First-principles data

single tungsten adatom on aluminum (111) subjected to 1.5% in-plane biaxial compression by r2SCAN+rVV10 -> distance to the nearest Al atom (at the easiest hop's saddle) 2.36 Å, height above the clean surface's outermost atom (at the easiest hop's saddle) 1.40 Å, magnitude of its Hirshfeld spin moment (at the easiest hop's saddle) 1.41 μB